Relaxed structures from a DFT study of interstitial Ni at the C core of the Frank partial of vacancy type in SiC (P63mc)

They can include metastable forms and reference structures, such as a clean host or a free molecule. Learned potentials proposed many of the starting structures, and made any amorphous part.

The defect in the dipole's cell (C360NiSi360, charge +2), relaxed in r2SCAN:
721
Lattice="15.9459 -19.0004 0.0069 16.0182 19.0004 0.1043 0 0 12.3107" pbc="T T T"
C 17.713 -11.621 0.035
C 15.941 -9.072 0.033
Si 19.476 -8.419 0.05
C 14.211 -6.499 0.034
Si 15.996 -5.933 0.05
C 10.761 -3.768 0.033
Si 5.343 3.002 0.042
C 5.351 4.933 0.046
Si 21.258 -10.854 0.051
C 21.256 -8.976 0.054
C 19.49 -6.536 0.061
Si 21.245 -5.855 0.067
C 16.048 -4.062 0.068
C 21.263 -3.992 0.081
Si 12.592 -3.372 0.055
Si 17.811 -3.437 0.082
C 17.886 -1.564 0.109
C 12.744 -1.541 0.093
Si 11.055 -0.917 0.098
Si 16.149 -0.94 0.097
Si 21.367 -0.911 0.13
C 11.03 0.881 0.106
C 16.12 0.925 0.116
Si 9.227 1 0.128
Si 14.386 1.542 0.095
C 8.954 2.846 0.071
C 14.284 3.401 0.09
C 19.486 3.419 0.125
Si 10.726 3.747 0.077
Si 21.243 3.985 0.131
Si 16.029 4.054 0.103
C 10.677 5.6 0.073
Si 7.098 5.78 0.06
C 21.269 5.844 0.102
C 16.004 5.926 0.094
Si 12.456 6.377 0.081
Si 17.767 6.568 0.1
C 7.122 7.676 0.058
C 12.467 8.252 0.076
C 17.767 8.461 0.09
Si 10.661 8.69 0.068
Si 15.992 9.078 0.083
Si 19.541 1.55 0.181
C 21.275 0.916 0.275
C 8.056 -3.39 1.416
C 25.261 0.461 1.354
C 16.762 -16.741 1.533
C 13.226 -14.041 1.528
Si 15.02 -13.484 1.545
C 9.729 -11.114 1.531
Si 13.285 -10.832 1.549
C 7.949 -8.411 1.524
Si 11.526 -8.174 1.546
C 6.184 -5.685 1.51
Si 8.002 -5.286 1.481
C 2.648 -2.886 1.501
Si 4.479 -2.288 1.5
Si 24.234 -1.102 1.536
Si 0.757 0.335 1.507
Si 27.182 0.529 1.501
Si 2.627 2.909 1.547
C 18.599 -14.173 1.566
Si 20.371 -13.45 1.576
C 15.04 -11.569 1.56
C 20.39 -11.543 1.586
Si 18.596 -10.97 1.578
C 18.599 -9.079 1.585
C 13.275 -8.942 1.557
C 23.929 -8.735 1.598
Si 16.832 -8.45 1.577
Si 22.123 -8.288 1.596
C 16.855 -6.564 1.588
C 22.126 -6.425 1.604
C 11.543 -6.293 1.557
Si 13.361 -5.853 1.575
Si 18.62 -5.93 1.6
Si 23.874 -5.702 1.598
C 18.66 -4.06 1.618
C 13.426 -4.002 1.598
C 23.852 -3.884 1.594
Si 15.21 -3.428 1.611
Si 20.409 -3.399 1.625
Si 9.878 -3.082 1.558
Si 25.506 -2.972 1.594
C 29.116 -2.932 1.586
C 15.309 -1.562 1.637
C 10.048 -1.241 1.649
Si 13.594 -0.931 1.629
C 4.439 -0.324 1.558
C 30.88 -0.303 1.59
C 13.576 0.914 1.636
Si 11.847 1.498 1.624
C 6.292 2.418 1.588
C 27.358 2.517 1.585
Si 29.176 3.026 1.61
Si 8.015 3.343 1.602
C 11.67 3.31 1.615
C 16.888 3.435 1.645
Si 23.87 3.793 1.579
Si 13.41 3.989 1.626
C 8.017 5.234 1.599
C 23.927 5.638 1.597
C 13.366 5.837 1.622
C 18.635 5.928 1.641
Si 25.748 5.99 1.617
Si 9.772 6.109 1.609
Si 15.124 6.536 1.63
Si 20.411 6.501 1.639
C 9.796 7.986 1.606
Si 7.982 8.394 1.596
C 15.122 8.421 1.623
C 20.415 8.384 1.63
Si 23.992 8.701 1.625
Si 13.331 8.944 1.614
Si 18.656 9.075 1.628
C 13.323 10.842 1.605
C 18.647 10.978 1.621
Si 11.516 11.304 1.598
Si 22.208 11.396 1.622
Si 16.864 11.635 1.612
C 11.503 13.217 1.591
C 16.854 13.561 1.604
Si 13.224 14.09 1.591
Si 18.652 14.18 1.609
Si 14.973 16.757 1.591
C 20.501 -1.541 1.66
Si 18.745 -0.937 1.654
C 8.838 -0.243 1.676
C 18.695 0.927 1.704
Si 16.96 1.56 1.663
C 22.085 3.356 1.675
Si 18.637 4.053 1.659
Si 22.165 1.512 1.856
Si 6.115 0.507 1.953
C 7.537 -0.698 2.055
Si 24.476 1.271 2.837
Si 7.242 -2.56 2.884
C 14.029 -16.691 3.045
Si 5.336 -4.948 3.046
C 5.39 -2.965 3.031
Si 15.852 -16.088 3.07
C 15.902 -14.165 3.085
Si 17.693 -13.534 3.103
Si 12.374 -13.304 3.067
C 17.713 -11.62 3.114
C 12.382 -11.392 3.084
Si 15.938 -10.964 3.103
Si 21.257 -10.853 3.13
Si 10.635 -10.587 3.072
C 15.941 -9.072 3.111
C 21.256 -8.975 3.133
C 10.606 -8.696 3.078
Si 14.187 -8.376 3.1
Si 19.476 -8.418 3.128
Si 24.804 -8.029 3.138
Si 8.856 -7.874 3.061
C 14.214 -6.5 3.112
C 19.49 -6.535 3.139
C 24.808 -6.162 3.136
C 8.85 -5.964 3.051
Si 15.998 -5.933 3.128
Si 21.245 -5.855 3.145
Si 10.685 -5.602 3.092
Si 26.529 -5.262 3.136
C 16.052 -4.064 3.147
C 10.738 -3.73 3.116
Si 12.584 -3.36 3.135
Si 23 -3.31 3.131
C 26.501 -3.335 3.132
Si 28.162 -2.332 3.118
C 23.162 -1.415 3.105
C 1.677 -0.313 3.056
C 28.057 -0.272 3.067
Si 3.476 0.329 3.085
Si 29.946 0.357 3.119
C 3.556 2.275 3.092
C 8.966 2.868 3.14
Si 5.331 3.066 3.105
C 24.69 3.088 3.099
Si 26.536 3.318 3.13
C 5.344 4.966 3.113
Si 7.103 5.785 3.132
Si 23.068 6.317 3.146
C 7.123 7.677 3.133
Si 10.662 8.69 3.144
C 10.667 10.568 3.137
Si 14.18 11.555 3.143
C 14.156 13.496 3.133
Si 15.937 14.19 3.139
C 15.912 16.121 3.134
Si 17.732 16.756 3.146
C 21.263 -3.992 3.159
Si 17.814 -3.437 3.16
C 17.895 -1.565 3.188
C 12.746 -1.531 3.169
Si 11.06 -0.893 3.17
Si 16.163 -0.94 3.178
Si 21.365 -0.911 3.208
C 11.074 0.902 3.164
C 16.132 0.926 3.198
Si 9.285 1.053 3.199
Si 14.404 1.546 3.176
C 14.287 3.404 3.169
C 19.485 3.419 3.203
Si 10.74 3.756 3.152
Si 21.243 3.984 3.208
Si 16.031 4.055 3.181
C 26.595 5.239 3.153
C 10.682 5.605 3.15
C 21.269 5.844 3.179
C 16.005 5.927 3.172
Si 12.459 6.379 3.159
Si 17.768 6.569 3.176
C 23.072 8.19 3.159
C 12.468 8.254 3.154
C 17.767 8.462 3.166
Si 21.32 8.946 3.166
Si 15.993 9.079 3.16
C 21.309 10.841 3.163
C 15.979 10.984 3.151
Si 19.547 11.586 3.158
C 19.549 13.519 3.151
Si 19.537 1.55 3.259
C 21.271 0.916 3.353
C 25.261 0.461 4.431
Si 6.094 0.581 4.372
C 16.762 -16.742 4.611
C 18.6 -14.173 4.645
C 13.226 -14.04 4.605
Si 15.02 -13.484 4.623
C 15.04 -11.568 4.637
C 9.728 -11.112 4.607
Si 13.284 -10.831 4.626
C 13.274 -8.941 4.634
C 7.948 -8.404 4.595
Si 11.525 -8.172 4.618
C 11.542 -6.292 4.624
Si 13.361 -5.852 4.649
C 6.182 -5.673 4.591
Si 7.988 -5.237 4.579
C 8.013 -3.277 4.564
Si 9.851 -3.023 4.649
C 2.653 -2.885 4.581
Si 4.486 -2.289 4.591
Si 24.234 -1.102 4.614
C 4.43 -0.318 4.633
Si 0.755 0.334 4.593
Si 27.181 0.529 4.579
C 6.272 2.482 4.648
Si 2.627 2.909 4.631
Si 20.373 -13.453 4.665
C 20.391 -11.546 4.668
Si 18.597 -10.97 4.657
C 18.6 -9.079 4.663
C 23.929 -8.734 4.676
Si 16.833 -8.45 4.655
Si 22.123 -8.288 4.675
C 16.856 -6.564 4.667
C 22.126 -6.425 4.682
Si 18.621 -5.93 4.679
Si 23.874 -5.702 4.675
C 18.66 -4.06 4.697
C 13.427 -4.001 4.669
C 23.852 -3.884 4.672
Si 15.211 -3.427 4.687
Si 20.409 -3.399 4.704
Si 25.505 -2.972 4.671
C 29.116 -2.933 4.663
C 15.317 -1.562 4.711
C 20.502 -1.541 4.74
C 10.041 -1.169 4.722
Si 13.604 -0.929 4.704
Si 18.745 -0.937 4.736
C 30.879 -0.303 4.669
C 8.908 -0.018 4.708
C 13.587 0.916 4.714
Si 11.863 1.505 4.709
Si 16.96 1.56 4.747
C 27.358 2.517 4.663
Si 29.176 3.026 4.688
C 11.672 3.315 4.698
Si 8.02 3.351 4.68
C 16.888 3.435 4.725
Si 23.87 3.793 4.656
Si 13.413 3.991 4.707
Si 18.637 4.053 4.737
C 8.019 5.239 4.676
C 23.927 5.638 4.673
C 13.367 5.839 4.701
C 18.635 5.928 4.719
Si 25.748 5.991 4.693
Si 9.775 6.113 4.687
Si 15.126 6.537 4.707
Si 20.41 6.501 4.715
C 9.797 7.988 4.683
Si 7.982 8.395 4.674
C 15.123 8.422 4.7
C 20.414 8.384 4.704
Si 23.992 8.704 4.698
Si 13.332 8.946 4.692
Si 18.655 9.074 4.703
C 13.323 10.843 4.682
C 18.646 10.976 4.694
Si 11.516 11.304 4.675
Si 22.211 11.402 4.699
Si 16.864 11.635 4.689
C 11.503 13.217 4.669
C 16.854 13.562 4.681
Si 13.224 14.09 4.668
Si 18.652 14.179 4.688
Si 14.974 16.757 4.669
C 18.694 0.927 4.786
C 22.085 3.356 4.752
Si 22.164 1.512 4.933
C 7.586 -0.195 5.262
Si 24.476 1.271 5.915
C 14.028 -16.691 6.123
Si 15.852 -16.088 6.148
Si 12.374 -13.305 6.144
Si 10.636 -10.588 6.148
Si 8.857 -7.883 6.131
C 8.853 -5.982 6.12
Si 5.316 -4.976 6.133
C 5.353 -3.013 6.137
C 1.693 -0.312 6.132
C 28.056 -0.272 6.144
C 15.902 -14.165 6.163
Si 17.694 -13.534 6.182
C 17.713 -11.621 6.192
C 12.382 -11.393 6.161
Si 15.938 -10.964 6.18
Si 21.258 -10.854 6.21
C 15.941 -9.072 6.188
C 21.256 -8.975 6.211
C 10.608 -8.698 6.153
Si 14.186 -8.376 6.177
Si 19.476 -8.419 6.206
Si 24.804 -8.029 6.216
C 14.212 -6.499 6.188
C 19.49 -6.536 6.217
C 24.808 -6.162 6.214
Si 15.997 -5.933 6.206
Si 21.245 -5.855 6.223
Si 10.687 -5.612 6.154
Si 26.529 -5.263 6.214
C 16.049 -4.063 6.226
C 21.263 -3.992 6.237
C 10.745 -3.748 6.166
Si 12.588 -3.364 6.205
Si 17.812 -3.437 6.239
Si 23.001 -3.31 6.209
C 26.5 -3.335 6.209
Si 7.19 -2.653 6.2
Si 28.162 -2.332 6.195
C 12.761 -1.537 6.235
C 23.163 -1.415 6.183
Si 11.079 -0.9 6.24
Si 3.516 0.333 6.17
Si 29.944 0.356 6.197
C 3.556 2.27 6.17
C 8.981 2.883 6.23
Si 5.34 3.012 6.201
C 24.69 3.088 6.177
Si 26.536 3.318 6.208
Si 10.743 3.765 6.237
C 5.35 4.941 6.197
C 26.595 5.238 6.23
C 10.685 5.611 6.229
Si 7.098 5.782 6.212
C 16.004 5.927 6.25
Si 23.069 6.317 6.222
Si 12.461 6.382 6.237
C 7.122 7.676 6.21
C 23.073 8.19 6.232
C 12.469 8.256 6.231
C 17.767 8.461 6.243
Si 10.662 8.691 6.222
Si 21.319 8.943 6.24
Si 15.993 9.079 6.238
C 10.667 10.568 6.214
C 21.306 10.836 6.235
C 15.979 10.982 6.228
Si 14.179 11.555 6.22
Si 19.54 11.577 6.235
C 14.155 13.496 6.21
C 19.534 13.502 6.23
Si 15.936 14.19 6.217
C 15.912 16.12 6.211
Si 17.732 16.758 6.226
C 17.89 -1.565 6.269
Si 16.155 -0.94 6.261
Si 21.366 -0.911 6.286
C 11.114 0.901 6.261
C 16.124 0.926 6.283
Si 9.345 1.087 6.31
Si 14.392 1.545 6.267
Si 19.538 1.55 6.339
C 14.285 3.404 6.252
C 19.485 3.419 6.281
Si 21.243 3.985 6.286
Si 16.03 4.055 6.261
C 21.269 5.844 6.256
Si 17.768 6.568 6.254
C 21.273 0.916 6.431
C 7.462 -0.691 6.623
C 25.261 0.461 7.509
C 8.754 -0.364 7.556
C 16.762 -16.743 7.688
C 18.601 -14.176 7.722
C 13.226 -14.041 7.682
Si 15.02 -13.485 7.701
Si 20.378 -13.463 7.74
C 15.04 -11.569 7.715
C 20.393 -11.552 7.746
C 9.729 -11.115 7.684
Si 18.598 -10.973 7.735
Si 13.285 -10.833 7.703
C 18.601 -9.081 7.74
C 13.275 -8.942 7.711
Si 16.833 -8.451 7.732
C 7.949 -8.415 7.669
Si 11.526 -8.175 7.695
C 16.855 -6.565 7.744
C 11.542 -6.294 7.698
Si 13.36 -5.852 7.726
C 6.173 -5.708 7.67
Si 7.996 -5.326 7.671
C 13.423 -4.001 7.747
C 23.853 -3.884 7.749
C 8.047 -3.448 7.669
Si 9.875 -3.11 7.71
Si 25.506 -2.972 7.749
C 2.635 -2.899 7.665
C 29.115 -2.933 7.74
Si 4.461 -2.313 7.684
C 10.019 -1.277 7.715
Si 24.234 -1.102 7.692
C 4.43 -0.341 7.699
C 30.879 -0.304 7.744
Si 0.757 0.332 7.664
Si 27.182 0.529 7.657
C 6.292 2.373 7.705
C 27.358 2.516 7.74
Si 2.629 2.906 7.704
Si 23.87 3.793 7.734
C 11.503 13.217 7.746
Si 13.224 14.09 7.746
Si 14.972 16.756 7.746
C 23.929 -8.735 7.754
Si 22.123 -8.289 7.753
C 22.126 -6.425 7.76
Si 18.62 -5.931 7.757
Si 23.874 -5.702 7.753
C 18.66 -4.06 7.774
Si 15.206 -3.427 7.765
Si 20.409 -3.399 7.782
C 15.3 -1.561 7.796
C 20.501 -1.541 7.818
Si 13.579 -0.933 7.791
Si 18.745 -0.936 7.814
Si 6.204 0.354 7.845
C 13.565 0.913 7.812
Si 11.836 1.502 7.815
Si 16.96 1.56 7.827
Si 29.176 3.025 7.765
Si 8.001 3.345 7.753
C 11.668 3.314 7.786
C 16.888 3.436 7.803
C 22.085 3.356 7.83
Si 13.41 3.99 7.789
Si 18.637 4.053 7.815
C 8.012 5.239 7.751
C 23.927 5.638 7.75
C 13.366 5.838 7.78
C 18.634 5.928 7.797
Si 25.748 5.99 7.77
Si 9.771 6.113 7.764
Si 15.125 6.537 7.786
Si 20.411 6.5 7.793
C 9.795 7.989 7.76
Si 7.981 8.393 7.751
C 15.123 8.422 7.778
C 20.415 8.382 7.781
Si 23.991 8.698 7.773
Si 13.332 8.946 7.77
Si 18.654 9.07 7.781
C 13.324 10.843 7.76
C 18.644 10.97 7.773
Si 11.516 11.304 7.753
Si 22.203 11.382 7.778
Si 16.861 11.631 7.768
C 16.847 13.556 7.76
Si 18.643 14.168 7.769
C 18.694 0.927 7.864
Si 22.166 1.512 8.01
Si 24.477 1.271 8.992
C 14.029 -16.691 9.2
Si 15.853 -16.089 9.225
C 15.903 -14.166 9.24
Si 12.375 -13.306 9.222
C 12.384 -11.396 9.239
Si 10.639 -10.595 9.226
C 10.614 -8.709 9.231
Si 8.863 -7.912 9.212
C 8.866 -6.033 9.203
Si 10.689 -5.633 9.24
Si 5.317 -4.989 9.209
C 5.362 -3.04 9.208
Si 7.248 -2.702 9.223
C 1.682 -0.317 9.206
C 28.057 -0.272 9.222
Si 3.494 0.324 9.23
C 3.556 2.263 9.243
Si 17.695 -13.537 9.258
C 17.713 -11.622 9.269
Si 15.938 -10.965 9.258
Si 21.259 -10.857 9.287
C 15.942 -9.073 9.266
C 21.257 -8.978 9.288
Si 14.186 -8.377 9.255
Si 19.476 -8.42 9.283
Si 24.804 -8.03 9.294
C 14.212 -6.5 9.265
C 19.49 -6.537 9.294
C 24.808 -6.162 9.292
Si 15.996 -5.934 9.283
Si 21.245 -5.855 9.3
Si 26.529 -5.263 9.292
C 16.049 -4.064 9.302
C 21.263 -3.992 9.314
C 10.748 -3.769 9.258
Si 12.578 -3.366 9.284
Si 17.812 -3.437 9.316
Si 23.001 -3.31 9.286
C 26.501 -3.336 9.287
Si 28.162 -2.332 9.273
C 17.888 -1.565 9.346
C 12.691 -1.529 9.312
C 23.163 -1.415 9.26
Si 10.97 -0.922 9.303
Si 16.152 -0.939 9.336
Ni 7.653 -0.434 9.327
Si 29.947 0.356 9.275
C 10.954 0.877 9.318
Si 14.392 1.544 9.344
C 8.96 2.916 9.304
Si 5.35 2.99 9.258
C 24.69 3.088 9.254
Si 26.536 3.317 9.285
C 14.286 3.403 9.329
Si 10.729 3.772 9.314
Si 16.03 4.055 9.339
C 5.357 4.923 9.27
C 26.595 5.238 9.308
C 10.68 5.616 9.308
Si 7.102 5.776 9.29
C 21.269 5.844 9.334
C 16.004 5.927 9.328
Si 23.069 6.315 9.3
Si 12.457 6.382 9.315
Si 17.767 6.568 9.333
C 7.123 7.672 9.289
C 23.073 8.187 9.311
C 12.468 8.256 9.309
C 17.767 8.46 9.322
Si 10.661 8.69 9.301
Si 21.319 8.937 9.32
Si 15.992 9.077 9.317
C 10.667 10.568 9.292
C 21.303 10.826 9.316
C 15.978 10.981 9.308
Si 14.179 11.554 9.299
Si 19.538 11.572 9.314
C 14.154 13.495 9.289
C 19.531 13.493 9.308
Si 15.933 14.187 9.296
C 15.906 16.118 9.29
Si 17.722 16.752 9.303
Si 21.367 -0.911 9.364
C 16.124 0.926 9.36
Si 9.155 1.102 9.38
Si 19.54 1.55 9.416
C 19.486 3.419 9.359
Si 21.243 3.985 9.364
C 21.274 0.916 9.508
C 25.261 0.461 10.586
C 6.177 -5.715 10.747
Si 8.01 -5.359 10.741
C 8.072 -3.517 10.717
C 2.638 -2.894 10.736
Si 4.467 -2.303 10.738
Si 0.762 0.333 10.744
Si 6.152 0.453 10.703
Si 27.182 0.529 10.734
C 16.765 -16.743 10.766
C 18.602 -14.178 10.799
C 13.226 -14.042 10.76
Si 15.02 -13.485 10.778
Si 20.381 -13.472 10.816
C 15.041 -11.57 10.793
C 20.394 -11.557 10.821
C 9.73 -11.116 10.763
Si 18.599 -10.975 10.811
Si 13.286 -10.834 10.781
C 18.601 -9.082 10.818
C 13.276 -8.944 10.789
C 23.929 -8.736 10.832
Si 16.833 -8.452 10.81
C 7.949 -8.421 10.753
Si 22.123 -8.288 10.829
Si 11.528 -8.18 10.775
C 16.855 -6.565 10.822
C 22.126 -6.425 10.837
C 11.546 -6.301 10.782
Si 13.361 -5.854 10.803
Si 18.62 -5.931 10.834
Si 23.874 -5.702 10.831
C 13.425 -4.001 10.822
C 23.853 -3.884 10.827
Si 15.206 -3.427 10.84
Si 9.873 -3.123 10.805
Si 25.506 -2.972 10.827
C 29.115 -2.933 10.819
Si 24.235 -1.102 10.769
C 4.42 -0.326 10.772
C 30.882 -0.304 10.824
C 6.278 2.404 10.829
C 27.358 2.516 10.818
Si 2.633 2.904 10.78
Si 29.176 3.025 10.843
Si 7.999 3.345 10.847
C 11.657 3.3 10.849
Si 23.87 3.793 10.812
C 8.013 5.237 10.838
C 23.927 5.638 10.829
Si 25.748 5.989 10.849
Si 9.769 6.112 10.845
C 9.795 7.988 10.84
Si 7.981 8.393 10.83
Si 13.331 8.945 10.848
C 13.323 10.842 10.839
Si 11.516 11.304 10.831
Si 16.862 11.632 10.846
C 11.503 13.217 10.825
C 16.849 13.557 10.838
Si 13.223 14.09 10.824
Si 18.646 14.172 10.844
Si 14.972 16.756 10.825
C 18.659 -4.06 10.851
Si 20.409 -3.4 10.859
C 15.29 -1.56 10.863
C 20.501 -1.541 10.895
C 10.03 -1.28 10.899
Si 13.565 -0.935 10.852
Si 18.745 -0.936 10.89
C 13.539 0.911 10.866
C 18.696 0.927 10.941
Si 11.794 1.482 10.861
Si 16.962 1.56 10.901
C 16.89 3.436 10.88
C 22.085 3.357 10.908
Si 13.402 3.983 10.862
Si 18.638 4.053 10.893
C 13.361 5.833 10.856
C 18.635 5.928 10.875
Si 15.122 6.534 10.864
Si 20.411 6.5 10.872
C 15.122 8.42 10.856
C 20.415 8.381 10.862
Si 23.991 8.694 10.855
Si 18.655 9.071 10.861
C 18.644 10.971 10.855
Si 22.202 11.378 10.857
C 8.819 -0.31 11.014
Si 22.166 1.513 11.088
C 7.445 -0.796 11.295
Si 7.232 -2.609 12.112
Si 24.477 1.271 12.07
C 14.029 -16.691 12.278
Si 15.853 -16.088 12.301
C 15.902 -14.166 12.317
Si 17.694 -13.535 12.334
Si 12.375 -13.306 12.3
C 12.384 -11.396 12.317
Si 15.938 -10.965 12.335
Si 10.639 -10.594 12.305
C 10.614 -8.707 12.312
Si 14.186 -8.376 12.333
Si 8.864 -7.907 12.296
C 8.87 -6.027 12.288
Si 10.693 -5.631 12.324
Si 5.329 -4.966 12.279
C 5.377 -2.994 12.267
C 23.163 -1.415 12.338
C 1.699 -0.311 12.291
C 28.056 -0.272 12.3
Si 3.523 0.336 12.313
C 3.558 2.269 12.327
C 24.69 3.088 12.332
Si 24.804 -8.029 12.371
C 24.808 -6.162 12.369
Si 26.529 -5.263 12.369
Si 23.001 -3.31 12.364
C 26.501 -3.335 12.365
Si 28.162 -2.332 12.351
Si 29.946 0.357 12.352
Si 26.536 3.317 12.363
C 26.595 5.238 12.387
Si 23.069 6.316 12.38
C 23.073 8.189 12.394
Si 21.32 8.94 12.4
C 10.667 10.568 12.37
C 21.306 10.831 12.399
C 15.979 10.982 12.386
Si 14.18 11.555 12.377
Si 19.543 11.58 12.391
C 14.155 13.496 12.366
C 19.542 13.508 12.384
Si 15.936 14.19 12.373
C 15.911 16.121 12.367
Si 17.73 16.758 12.379
